Computed values

F on O's site next to F on O's site in alpha-Al2O3 (R-3c) (charge +1, spin 1/2, about C2 symmetry, nucleus: O with 4 Al at 1.80 to 1.99 Å, 1.8 Å from the atom with the most spin, mean of 2 alike, the higher in isotropic coupling's size of 2 such) was studied in hybrid DFT (HSE06) (remark: this charge is never the stable one), where its N$_p$↑ − N$_p$↓ in the atom's PAW sphere equals 0.004 electrons.

A complex of niobium substituting for hafnium and the oxygen self-interstitial (Nb$_{\mathrm{Hf}}$–O$_{\mathrm{i}}$) in m-HfO$_2$ (charge 0, spin 1/2, about C1 symmetry, nucleus: O with 1 O at 2.03 Å and 3 Hf at 2.08 to 2.20 Å, 2.03 Å from the atom with the most spin) was studied in hybrid DFT (HSE06) (remark: this charge is never the stable one), where its N$_p$↑ − N$_p$↓ in the atom's PAW sphere equals 0.339 electrons.

Within hybrid DFT (HSE06), a complex of tantalum substituting for hafnium and yttrium substituting for hafnium (Ta$_{\mathrm{Hf}}$–Y$_{\mathrm{Hf}}$) in ordered Hf$_{0.5}$Zr$_{0.5}$O$_2$ (Pc) (polar orthorhombic phase, Hf and Zr in alternate (001) planes, charge +1, spin 1/2, about C1 symmetry, nucleus: O with 2 Hf at 2.12 to 2.21 Å, 1 Zr at 2.28 Å and 1 O at 2.33 Å, with the most spin) (remark: a lower, rearranged state exists) is found to have a N$_p$↑ − N$_p$↓ in the atom's PAW sphere of 0.478 electrons.